DFT results

r2SCAN+rVV10 gives the reaction O-H* + Hf(NMe2)4 → O-Hf(NMe2)3* + HNMe2 (Hf(NMe2)4 = tetrakis(dimethylamido)hafnium) at a full inhibitor layer of phenylphosphonic acid (bound by PhPO3H2 + OH* → PC6H5O3* + H* + H2O; 3.3 per nm²) on a-HfO2 with a surface OH coverage of 6.7 per nm² (1.19 nm² cell) (remark: not checked against measurements; a surface atom is drawn up, over an unknown barrier; one patch of a glass that a learned potential made) a reaction energy to the adsorbed products, relative to the separated reactants of 0.81 eV and an overall reaction energy, separated reactants to separated products of 0.39 eV.